| Formula | System | Method | Remark | ¹¹⁵In quadrupolar coupling constant C_Q [MHz] | EFG asymmetry parameter η |
|---|---|---|---|---|---|
| low-density a-InGaZnO₄ model with ρ = 5.24 g·cm⁻³ | In atom (bonded to 5 O; 3.90 Å from the defect) at an O vacancy (charge 0; the missing O was bonded to 1 Ga and 2 Zn; nearest metals Zn at 1.4 Å, Zn at 1.6 Å, Ga at 1.6 Å, Zn at 3.5 Å and Ga at 3.6 Å) | DFT (r2SCAN) | such values missed their lab check, which had only other elements; a learned potential made the glass | -197 | 0.55 |